## amorphous In2O3, In atom (bonded to 5 O at 2.04 to 2.20 Å), defect-free, quenched sample 7
LAK on r²SCAN geometries results
remark: such values missed their lab check, which had only other elements; a learned potential made the glass
¹¹⁵In quadrupole coupling C_Q (eQV_zz/h): 107 MHz

## amorphous In-Ga-O with In:Ga = 2:1, In atom (neighbours O at 2.09, 2.17, 2.18, 2.22 and 2.23 Å; H at 1.94 Å; nearest metal Ga at 3.09 Å; 1.94 Å from the defect) at an O vacancy holding two H (charge +2; as one H on metal and a hydroxyl; the missing O was bonded to 4 In; nearest metals In at 2.1 Å, In at 2.2 Å, In at 2.5 Å, In at 2.6 Å and Ga at 3.6 Å)
LAK on r²SCAN geometries results
remark: such values missed their lab check, which had only other elements; a learned potential made the glass
¹¹⁵In quadrupole coupling C_Q (eQV_zz/h): 82 MHz
asymmetry parameter of the nuclear quadrupole interaction: 0.64

## amorphous In-Zn oxide (In:Zn = 5:1), In atom (bonded to 6 O; 3.49 Å from the defect) at an O vacancy (charge 0; the missing O was bonded to 3 In and 1 Zn; nearest metals In at 2.0 Å, In at 2.2 Å, In at 2.5 Å, Zn at 3.3 Å and In at 3.5 Å)
HSE06 on r²SCAN geometries results
remark: such values missed their lab check, which had only other elements; a learned potential made the glass; it may ionize in a larger cell
¹¹⁵In quadrupole coupling C_Q (eQV_zz/h): 299 MHz

## amorphous In-Zn oxide (In:Zn = 2:1), In atom (bonded to 5 O; to 6 O without the defect; 2.46 Å from the defect) at an O vacancy holding one H (charge -1; as H on metal; the missing O was bonded to 4 In; nearest metals In at 2.0 Å, In at 2.2 Å, In at 2.3 Å, In at 2.6 Å and Zn at 3.5 Å)
LAK on r²SCAN geometries results
remark: such values missed their lab check, which had only other elements; a learned potential made the glass; it may ionize in a larger cell; metals trap two of the electrons, and in HSE06 such forms are almost never as stable as charge +1
¹¹⁵In quadrupole coupling C_Q (eQV_zz/h): -115 MHz

## amorphous In-Ga-Zn oxide (In:Ga:Zn = 5:1:3), In atom (bonded to 6 O; to 5 O without the defect; 3.19 Å from the defect) at an O vacancy holding one H (charge -1; as H on metal; the missing O was bonded to 2 In and 2 Zn; nearest metals In at 1.6 Å, In at 2.0 Å, Zn at 2.1 Å, Zn at 3.2 Å and Zn at 3.5 Å)
LAK on r²SCAN geometries results
remark: such values missed their lab check, which had only other elements; a learned potential made the glass; metals trap two of the electrons, and in HSE06 such forms are almost never as stable as charge +1
¹¹⁵In quadrupole coupling C_Q (eQV_zz/h): -210 MHz

## amorphous In-Ga oxide (In:Ga = 3:1), In atom (bonded to 6 O; 3.74 Å from the defect) at interstitial H (charge -1; as H on metal; nearest metals In at 1.7 Å, In at 2.1 Å, In at 2.9 Å, Ga at 3.0 Å and In at 3.6 Å)
HSE06 on r²SCAN geometries results
remark: such values missed their lab check, which had only other elements; a learned potential made the glass; usually not the lowest form at this charge; includes a lasting rearrangement of the glass
¹¹⁵In quadrupole coupling C_Q (eQV_zz/h): -253 MHz